Computed values

β-Ga$_{2}$O$_{3}$, silver on the gallium site (Ag$_{\mathrm{Ga}}$), Ga site, CN = 6 (O), d$_{avg}$ = 2.00 Å, M = 1 μB (q = +1), 2 μB (q = 0) / HISS (remark: such values missed their lab check) / vertical emission energy for radiative capture of an electron by the defect in charge state +1 2.84 eV / optical ionization energy (vertical) for electron detrapping from charge 0 5.04 eV
In-doped 4H-SiC (P6₃mc, 1.0×10²¹ cm⁻³, 2.08% of C sites substituted), ordered array of neutral impurities on hexagonal (h) sites, 4 nearest-neighbor Si, pure host's r2SCAN lattice, local symmetry 3m, spin-orbit coupling neglected / LAK on r²SCAN geometries (remark: not checked against measurements; another form is close in energy, and other methods may prefer it; one dopant per cell can't show mixed charge states) / number of free carriers per dopant atom in the host bands 0.00